Task: estimate the GGA-PBEsol result for the band of the symmetric C-H stretch of CH3 bonded to C (2 modes per cell) at the reacting site after the step AlMe2(OiPr) → AlMe(OiPr)* + Me* on bare Mo(110) surface (computational cell 1.1 nm² in area) (remark: not checked against measurements; the product may have lower forms).
Answer: infrared intensity per cell for polarization perpendicular to the surface 4.0 km/mol